Calculated properties

According to PBEsol, B₂PN in Cm has a bulk modulus of 229 GPa.

At the PBEsol level, Li₃Ca in Pm3̄m shows a bulk modulus of 15 GPa.